First-principles data

| Compound | Case | Functional | Remark | log10 of the uptake selectivity for Ru(0001) over SiO2 (ratio of rates) at 250 °C | log10 of the uptake selectivity for Ru(0001) over SiO2 (ratio of rates) at 400 °C | log10 of the uptake selectivity for Ru(0001) over SiO2 (ratio of rates) at 550 °C |
|---|---|---|---|---|---|---|
| bare Ru(0001) vs. a-SiO2 (4.1 OH/nm²) | initial uptake of MoCl5 after the inhibitor acetylacetone (enol) (100 Pa; a layer with a one-molecule gap in each cell wherever it stays), p_precursor = 10 Pa | transition-state theory on optB88-vdW//r²SCAN+rVV10 (no better than guessing on published processes) | r2SCAN+rVV10 missed its lab check on sticking probabilities; first steps on ideal surfaces, not a film's selectivity; one patch of a glass that a learned potential made; the slab has a lower form; this approach missed its lab check on selectivity; uptake on Ru(0001) may be too high; uptake on SiO2 may be too low | 0.0 | 0.4 | 1.0 |